β-HgS (space group F-43m), Ir atom occupying a Hg lattice site (Ir_Hg), site fraction 1/16 by DFT-LDA => calculated energy gap between occupied and unoccupied states 0.000 eV
Ag2FeSnSe2S2 (space group Pc) by PET-OMat-S (machine-learned potential) (remark: not the ground state) => GH 14.12 GPa, Hill Young's modulus EH 38.66 GPa, maximum zone-centre vibrational frequency of the computational cell 301.2 cm^-1, E_mix (ref. Ag2FeSnSe4 and Ag2FeSnS4, both Pmn21) 1.053 meV atom⁻¹, VRH Poisson's ratio 0.369, aggregate compressional wave velocity VP 3.650 km s⁻¹
LiPoO2Br (space group P21/m) by r2SCAN+D3(BJ)-ATM => heat of formation -1.4 eV atom⁻¹
Cu2Ag4Au2Al (space group Cm) by r²SCAN => volume 16 A^3/atom
ZrTi3Nb3 (space group P21/m), (001) surface, film thickness 14.6 Å by GGA-PBEsol => surface energy γ 2.2 J m⁻²
GeSi5 (space group R3) by r²SCAN => cell parameter a 6.677 angstrom, lattice constant c 19.14 angstrom
NpFe4Al8 (space group I4/mmm) by GGA-PBEsol => cell parameter a 8.622 angstrom, lattice constant c 4.937 angstrom
ordered In0.5Ga0.5P0.25Sb0.75 (space group P3m1), (11-20) surface, film thickness 10.8 Å by EV93 => calculated lowest direct bandgap 1.030 eV